Calculated properties

formula  system  method  remark  vacuum-level shift on going from the negatively to the positively polarised face [eV]
Pca2_1 HfO2 (111) slab in vacuum (3 cation layers)  polar axis c, with 1 × (OH⁻ added on the positive face and H⁺ added on the negative face) per 45 Å² cell  r²SCAN on r²SCAN+rVV10 geometries  not checked against measurements; sensitive to the arrangement of H  0.39